DFT results

* Rh₅Hf₃ (Pbam, no. 55): r2SCAN meta-GGA Hf–Rh nearest-neighbor distance 2.63 Å
* AlRu₃La₂ (P6₃/mmc, no. 194): r2SCAN meta-GGA optical absorption per unit volume of a small spherical particle in water between 400 and 700 nm 13 μm²/μm³, optical absorption per unit volume of a small spherical particle in water between 700 and 1350 nm 3.6 μm²/μm³